Computed values

We ran r2SCAN on a Zn atom (bonded to 3 O; 3.15 Å from the defect) at an O vacancy with one H 2.7 Å away (charge -1; as H on metal; the missing O was bonded to 1 In, 1 Ga and 1 Zn; the metals nearest to the vacant site are Ga at 1.6 Å, Zn at 1.7 Å, In at 2.3 Å, Zn at 3.2 Å and Zn at 3.7 Å) in amorphous In-Ga-Zn-O (In:Ga:Zn = 5:1:6) (remark: not checked against measurements; a learned potential made the glass; it may ionize in a larger cell; metals trap two of the electrons, and in HSE06 such forms are almost never as stable as charge +1; without the cell's charged background, about 0.2 eV higher per unit of positive charge; with the core hole its sign may differ) and found that its initial-state ΔBE(Zn 1s) vs. the Zn mean in the defect-free film is 0.54 eV and its Zn 1s binding energy shift in the initial-state approximation, relative to the same atom without the defect is -0.07 eV.
When a Zn atom (bonded to 4 O; 2.52 Å from the defect) at interstitial H (charge -1; as a hydroxyl; nearest metals Ga at 2.3 Å, Zn at 2.5 Å, Ga at 2.7 Å, Zn at 2.8 Å and Ga at 2.9 Å) in a-GaZnO (Ga:Zn = 2:1) is calculated with r2SCAN (remark: not checked against measurements; a learned potential made the glass; metals trap two of the electrons; without the cell's charged background, about 0.2 eV higher per unit of positive charge; with the core hole its sign may differ), the initial-state ΔBE(Zn 1s) vs. the Zn mean in the defect-free film is -0.04 eV and the Zn 1s binding energy shift in the initial-state approximation, relative to the same atom without the defect is 0.29 eV.
When a Zn atom (bonded to 3 O; to 4 O without the defect; 2.61 Å from the defect) at an O vacancy holding one H (charge +1; as H on metal; the missing O was bonded to 3 In and 1 Zn; nearest metals In at 2.0 Å, In at 2.3 Å, Zn at 2.6 Å, In at 2.7 Å and In at 3.6 Å) in a-InZnO (In:Zn = 1:3) is calculated with r2SCAN (remark: not checked against measurements; a learned potential made the glass; without the cell's charged background, about 0.2 eV higher per unit of positive charge; with the core hole its sign may differ), the initial-state ΔBE(Zn 1s) vs. the Zn mean in the defect-free film is 0.73 eV and the Zn 1s binding energy shift in the initial-state approximation, relative to the same atom without the defect is 0.53 eV.
We ran r2SCAN on a Zn atom (neighbours O at 1.92, 1.95, 1.97 and 2.13 Å; nearest metal Zn at 2.69 Å; 2.83 Å from the defect) at interstitial H (charge +1; as a hydroxyl; nearest metals In at 2.7 Å, In at 2.8 Å, Zn at 2.8 Å, In at 2.9 Å and In at 3.1 Å) in a-InZnO (In:Zn = 2:1) (remark: not checked against measurements; a learned potential made the glass; without the cell's charged background, about 0.2 eV higher per unit of positive charge; with the core hole its sign may differ) and found that its initial-state ΔBE(Zn 1s) vs. the Zn mean in the defect-free film is 0.52 eV and its Zn 1s binding energy shift in the initial-state approximation, relative to the same atom without the defect is 0.27 eV.
We ran r2SCAN on a Zn atom (with a share of the trapped electrons; neighbours O at 1.92, 2.05 and 2.29 Å; nearest metal Ga at 2.33 Å; 4.18 Å from the defect) at interstitial H (charge -1; as a hydroxyl; nearest metals Zn at 2.4 Å, Zn at 2.4 Å, Zn at 2.5 Å, Zn at 2.6 Å and Ga at 2.7 Å) in a-GaZnO (Ga:Zn = 1:1) (remark: not checked against measurements; a learned potential made the glass; metals trap two of the electrons; includes a lasting rearrangement of the glass; without the cell's charged background, about 0.2 eV higher per unit of positive charge; with the core hole its sign may differ) and found that its initial-state ΔBE(Zn 1s) vs. the Zn mean in the defect-free film is 0.49 eV and its Zn 1s binding energy shift in the initial-state approximation, relative to the same atom without the defect is 0.37 eV.
When a Zn atom (bonded to 4 O; 3.23 Å from the defect) at interstitial H (charge -1; as a hydroxyl; nearest metals Ga at 2.4 Å, Ga at 2.6 Å, Ga at 2.6 Å, Zn at 2.7 Å and Zn at 2.8 Å) in amorphous In-Ga-Zn-O (In:Ga:Zn = 1:1:4) is calculated with r2SCAN (remark: not checked against measurements; a learned potential made the glass; it may ionize in a larger cell; metals trap two of the electrons, and in HSE06 such forms are almost never as stable as charge +1; includes a lasting rearrangement of the glass; without the cell's charged background, about 0.2 eV higher per unit of positive charge; with the core hole its sign may differ), the initial-state ΔBE(Zn 1s) vs. the Zn mean in the defect-free film is 0.28 eV and the Zn 1s binding energy shift in the initial-state approximation, relative to the same atom without the defect is 0.15 eV.
When a Zn atom (bonded to 4 O; 3.75 Å from the defect) at an O vacancy holding one H (charge +1; as H on metal; the missing O was bonded to 2 In and 1 Zn; nearest metals Zn at 1.8 Å, In at 2.0 Å, In at 2.3 Å, In at 3.2 Å and Zn at 3.5 Å) in amorphous In-Zn oxide (In:Zn = 1:2) is calculated with r2SCAN (remark: not checked against measurements; a learned potential made the glass; without the cell's charged background, about 0.2 eV higher per unit of positive charge; with the core hole its sign may differ), the initial-state ΔBE(Zn 1s) vs. the Zn mean in the defect-free film is 0.04 eV and the Zn 1s binding energy shift in the initial-state approximation, relative to the same atom without the defect is -0.05 eV.
When a Zn atom (bonded to 5 O; 3.19 Å from the defect) at an O vacancy holding one H (charge +1; as H on metal; the missing O was bonded to 1 In, 2 Ga and 1 Zn; nearest metals Ga at 1.8 Å, In at 2.3 Å, Ga at 2.8 Å, Zn at 2.9 Å and Zn at 3.2 Å) in amorphous In-Ga-Zn-O (In:Ga:Zn = 1:4:1) is calculated with r2SCAN (remark: not checked against measurements; a learned potential made the glass; without the cell's charged background, about 0.2 eV higher per unit of positive charge; with the core hole its sign may differ), the initial-state ΔBE(Zn 1s) vs. the Zn mean in the defect-free film is 0.16 eV and the Zn 1s binding energy shift in the initial-state approximation, relative to the same atom without the defect is 0.07 eV.
When a Zn atom (bonded to 4 O; 2.33 Å from the defect) at an O vacancy (charge +2; the missing O was bonded to 1 Ga and 3 Zn; nearest metals Zn at 2.3 Å, Zn at 2.4 Å, Zn at 2.7 Å, Ga at 3.0 Å and Ga at 3.5 Å) in a-GaZnO (Ga:Zn = 1:2) is calculated with r2SCAN (remark: not checked against measurements; a learned potential made the glass; without the cell's charged background, about 0.2 eV higher per unit of positive charge; with the core hole its sign may differ), the initial-state ΔBE(Zn 1s) vs. the Zn mean in the defect-free film is 0.29 eV and the Zn 1s binding energy shift in the initial-state approximation, relative to the same atom without the defect is -0.43 eV.
We ran r2SCAN on a Zn atom (neighbours O at 1.98, 1.98, 2.00 and 2.04 Å; nearest metal In at 3.10 Å; 2.34 Å from the defect) at interstitial H (charge +1; as a hydroxyl; nearest metals Zn at 2.3 Å, Zn at 2.3 Å, In at 2.5 Å, In at 2.6 Å and In at 2.7 Å) in a-InZnO (In:Zn = 5:1) (remark: not checked against measurements; a learned potential made the glass; without the cell's charged background, about 0.2 eV higher per unit of positive charge; with the core hole its sign may differ) and found that its initial-state ΔBE(Zn 1s) vs. the Zn mean in the defect-free film is 0.47 eV and its Zn 1s binding energy shift in the initial-state approximation, relative to the same atom without the defect is 0.44 eV.
We ran r2SCAN on a Zn atom (bonded to 4 O; 3.67 Å from the defect) at an O vacancy (charge +2; the missing O was bonded to 4 Zn; nearest metals Zn at 1.9 Å, Zn at 2.2 Å, Zn at 2.5 Å, Zn at 2.5 Å and Zn at 3.3 Å) in a-InZnO (In:Zn = 1:5) (remark: not checked against measurements; a learned potential made the glass; without the cell's charged background, about 0.2 eV higher per unit of positive charge; with the core hole its sign may differ) and found that its initial-state ΔBE(Zn 1s) vs. the Zn mean in the defect-free film is 0.15 eV and its Zn 1s binding energy shift in the initial-state approximation, relative to the same atom without the defect is 0.01 eV.
We ran r2SCAN on a Zn atom (bonded to 4 O; 3.81 Å from the defect) at an O vacancy with one H 2.6 Å away (charge -1; as H on metal; the missing O was bonded to 1 In, 1 Ga and 1 Zn; the metals nearest to the vacant site are In at 1.5 Å, Ga at 1.6 Å, Ga at 2.6 Å, Ga at 3.5 Å and Ga at 3.6 Å) in amorphous InGaZnO4 (remark: not checked against measurements; a learned potential made the glass; the structure isn't a minimum in HSE06; metals trap two of the electrons, and in HSE06 such forms are almost never as stable as charge +1; without the cell's charged background, about 0.2 eV higher per unit of positive charge; with the core hole its sign may differ) and found that its initial-state ΔBE(Zn 1s) vs. the Zn mean in the defect-free film is -0.39 eV and its Zn 1s binding energy shift in the initial-state approximation, relative to the same atom without the defect is -0.23 eV.
We ran r2SCAN on a Zn atom (bonded to 4 O; 3.80 Å from the defect) at an O vacancy (charge 0; the missing O was bonded to 2 Ga and 1 Zn; nearest metals Ga at 1.3 Å, Zn at 1.9 Å, Ga at 2.7 Å, Zn at 2.8 Å and In at 3.4 Å) in amorphous In-Ga-Zn-O (In:Ga:Zn = 2:1:2) (remark: not checked against measurements; a learned potential made the glass; includes a lasting rearrangement of the glass; with the core hole its sign may differ) and found that its initial-state ΔBE(Zn 1s) vs. the Zn mean in the defect-free film is 0.23 eV and its Zn 1s binding energy shift in the initial-state approximation, relative to the same atom without the defect is -0.08 eV.
We ran r2SCAN on a Zn atom (bonded to 4 O; 2.25 Å from the defect) at interstitial H (charge +1; as a hydroxyl; nearest metals Zn at 2.2 Å, In at 2.4 Å, In at 2.6 Å, Ga at 2.6 Å and In at 2.9 Å) in amorphous In-Ga-Zn-O (In:Ga:Zn = 3:1:1) (remark: not checked against measurements; a learned potential made the glass; without the cell's charged background, about 0.2 eV higher per unit of positive charge; with the core hole its sign may differ) and found that its initial-state ΔBE(Zn 1s) vs. the Zn mean in the defect-free film is -0.13 eV and its Zn 1s binding energy shift in the initial-state approximation, relative to the same atom without the defect is 0.35 eV.
When a Zn atom (bonded to 4 O; 3.69 Å from the defect) at interstitial H (charge -1; as H on metal; nearest metals In at 1.9 Å, In at 2.2 Å, Ga at 2.9 Å, Zn at 2.9 Å and In at 3.1 Å) in amorphous In-Ga-Zn-O (In:Ga:Zn = 10:1:1) is calculated with r2SCAN (remark: not checked against measurements; a learned potential made the glass; usually not the lowest form at this charge; without the cell's charged background, about 0.2 eV higher per unit of positive charge; with the core hole its sign may differ), the initial-state ΔBE(Zn 1s) vs. the Zn mean in the defect-free film is 0.00 eV and the Zn 1s binding energy shift in the initial-state approximation, relative to the same atom without the defect is 0.07 eV.